Calculated properties

bulk CdTe (F-43m) in which 6.25% of the tellurium sites are occupied by antimony (impurity density 9.0×10²⁰ cm⁻³), periodically repeated neutral impurity, at the pure host's r2SCAN+rVV10 lattice constants, SOC not included by HSE06 on r2SCAN geometries (remark: not checked against measurements) => mean energy of the second-lowest Sb p level in the valence band (above the valence band edge) -0.310 eV, bottom of the second-lowest Sb p level in the valence band (above the valence band edge) -0.330 eV, top of the second-lowest Sb p level in the valence band (above the valence band edge) -0.260 eV, filling of the second-lowest Sb p level in the valence band 77 %, share on Sb of the second-lowest Sb p level in the valence band 26 %